DFT results

Crystal & System & Theory & Remark & log10 of the uptake selectivity for Mo(110) over SiO$_2$ (ratio of rates) at 150 °C & log10 of the uptake selectivity for Mo(110) over SiO$_2$ (ratio of rates) at 250 °C & log10 of the uptake selectivity for Mo(110) over SiO$_2$ (ratio of rates) at 350 °C \\
\hline
clean Mo(110) compared with amorphous SiO$_2$ with an OH density of 4.1 nm⁻² & initial uptake of bis(cyclopentadienyl)ruthenium with no inhibitor, precursor at 10 Pa & transition-state theory on r²SCAN+rVV10 (no better than guessing on published processes) & this method missed its lab check on sticking probabilities; first steps on ideal surfaces, not a film's selectivity; one patch of a glass that a learned potential made; the slab has a lower form; this approach missed its lab check on selectivity; uptake on Mo(110) may be too high & 18.2 & 14.6 & 12.2 \\